DFT results

Calculations on TiCrN₂ (P2/m) with MACE-MPA-0 (machine-learned potential) yield a compression modulus of 221 GPa.
With LDA, we obtain for Co₂HfSi₂ (I4/mmm) a volume of 12.7 Å^3/atom.